Simulation summary

Ge3Si2C (Imm2)
functional: GFN1-xTB (tight binding)
mean atomic volume: 19.0 Å³/atom

Pb3Zn3Sb2WO14 (P321)
functional: HSE06@PBE
calculated energy band gap: 3.64 eV

HfSSe (P3m1)
functional: GW (G0W0 from PBE)
calculated energy band gap: 1.25 eV

germanium(IV) nitride (P31c)
functional: PET-OMAD-S (machine-learned potential)
mean atomic volume: 12.4 Å³/atom